Calculated properties

Compound & Symmetry & Case & Method & Result \\
\hline
BaOsN3 & Pmc21 & on the lattice of BaFeN3 & HSE06 hybrid DFT & computed band gap 0.00 eV \\
CsKInBi & R3m & P = 1.5 GPa & AK13 & electron effective mass m* 0.55 mₑ \\